Computed values

When an O atom (neighbours Zn at 2.05 Å (which has 4 O), In at 2.17 Å (5 O), In at 2.19 Å (3 O), In at 2.30 Å (6 O); 2.94 Å from the defect) at an O vacancy (charge 0; the missing O was bonded to 2 In and 1 Zn; nearest metals In at 1.8 Å, Zn at 2.2 Å, In at 2.5 Å, Ga at 3.3 Å and In at 3.6 Å) in amorphous InGaZnO4 of low density (4.75 g/cm³) (1 eV broadening, energy scale calibrated to ZnO's measured peak) is calculated with r2SCAN with a full core hole (remark: such values missed their lab check; a learned potential made the glass; includes a lasting rearrangement of the glass), the onset energy of the oxygen K-edge NEXAFS spectrum at the 0.25 Mb level is 531.12 eV, the center of gravity of the O K-edge absorption from 528 to 548 eV is 538.13 eV, the position of the 1st of 4 absorption peaks at the O K edge is 533.5 eV, the O K-edge NEXAFS peak energy (2nd peak out of 4) is 536.1 eV, the energy of the 3rd of 4 absorption maxima at the oxygen K edge is 538.7 eV and the energy of the 4th of 4 peaks in the oxygen K-edge X-ray absorption spectrum is 541.3 eV.